Calculated properties

the gas-phase protolysis Ir(CH2CHCH2)(CO)3 + HCl → IrCl(CO)3 + CH3CHCH2 by r2SCAN-D4//ωB97X-D3(BJ) (remark: the same calculation in ωB97M-V missed its lab check on transition metals' reaction enthalpies) -> ΔH<sub>r</sub>(T = 298 K) -52.3 kJ mol⁻¹
Mo<sub>2</sub>N [I4<sub>1</sub>/amd, #141], suspended 0.57 nm diameter [100]-oriented nanowire, 9 atoms per repeat, as Mo6N3, 300 K, current along the wire by r2SCAN (remark: not checked against measurements; partly reconstructed from the ideal cut; magnetic here, unlike the bulk, perhaps spuriously) -> ballistic conductance for a Fermi level shift of -0.2 eV 0.847 G₀, ballistic conductance for a Fermi level shift of -0.1 eV 0.276 G₀, ballistic conductance for a Fermi level shift of +0.1 eV 0.425 G₀, ballistic conductance for a Fermi level shift of +0.2 eV 1.34 G₀
a-InGaZnO (In:Ga:Zn = 4:2:3), Zn atom (bonded to 4 O; 2.84 Å from the defect) at interstitial H (charge -1; as a hydroxyl; nearest metals In at 2.3 Å, Zn at 2.5 Å, In at 2.6 Å, Zn at 2.8 Å and In at 2.9 Å) by r2SCAN (remark: not checked against measurements; a learned potential made the glass; metals trap two of the electrons, and in HSE06 such forms are almost never as stable as charge +1; includes a lasting rearrangement of the glass; without the cell's charged background, about 0.2 eV higher per unit of positive charge; with the core hole its sign may differ) -> Zn 1s XPS binding energy shift (initial-state approximation) referenced to the mean of all Zn sites in the defect-free film 0.46 eV, initial-state Zn 1s core-level shift (CLS) from the same atom's binding energy in the pristine structure 0.33 eV
freestanding rutile-type TiO<sub>2</sub> (P42/mnm) nanosheet with (101) faces and a thickness of 5 cation layers, bare by r2SCAN+rVV10 (remark: not checked against measurements) -> surface stress along the 4.58 Å cell edge (tensile positive) 0.41 N/m, surface stress σ<sub>s</sub> perpendicular to the 4.58 Å cell vector (negative if compressive) 0.29 N/m, unsigned shear surface stress along the cell's 4.58 Å side 0.06 N/m
Ga-Zn-O in the amorphous phase (Ga:Zn at. ratio 1:2), O atom (bonded to 2 Ga and 1 Zn at 1.82 to 2.05 Å), defect-free, quenched sample 2 by HSE06 on r2SCAN geometries (remark: such values missed their lab check; a learned potential made the glass; the sign means little, as η is near 1) -> ¹⁷O quadrupolar coupling constant C_Q 5.25 MHz
atomic I adsorbate/Al<sub>3</sub>Sc(111) (mixed Al/Sc termination) by RPBE//rev-vdW-DF2 (remark: the same calculation in rev-vdW-DF2 missed its lab check) -> adsorption energy E<sub>ads</sub> (negative = bound) -2.51 eV, formation energy relative to HI(g) and H<sub>2</sub>(g) -1.48 eV
W2C [P-31m], Ag migration by the vacancy mechanism, on W's site, paired with a vacancy of W by RPBE on r2SCAN geometries (remark: not checked against measurements) -> impurity–vacancy binding energy (positive if attractive) 0.38 eV
low-density amorphous InGaZnO<sub>4</sub> (4.75 g/cm³), O atom (bonded to 1 In, 2 Ga and 1 Zn; 3.30 Å from the defect) at interstitial H (charge -1; as a hydroxyl; nearest metals Ga at 2.4 Å, Zn at 2.5 Å, In at 2.5 Å, Zn at 3.0 Å and In at 3.0 Å) by r2SCAN (remark: not checked against measurements; a learned potential made the glass; it may ionize in a larger cell; metals trap two of the electrons, and in HSE06 such forms are almost never as stable as charge +1; without the cell's charged background, about 0.2 eV higher per unit of positive charge; with the core hole its sign may differ) -> O 1s XPS binding energy shift (initial-state approximation) referenced to the mean of all O sites in the defect-free film 0.60 eV, initial-state O 1s core-level shift (CLS) from the same atom's binding energy in the pristine structure -0.02 eV